formula & system & method & remark & site volume of the Co antisite atom by Voronoi analysis [Å3] \\
\hline
cobalt on Si sites in the B20 CoSi(001) / N-terminated TiN(111) coincidence interface & most stable site, 1.15 nm² per antisite atom, 6:15 coincidence of surface unit cells, 0° in-plane rotation, strain in TiN of 1.5% and -2.4% & r2SCAN meta-GGA & an idealized interface, with no sites tried inside the TiN; the host has moments that may be an artifact; the interface was relaxed in a higher electronic state & 11.2 \\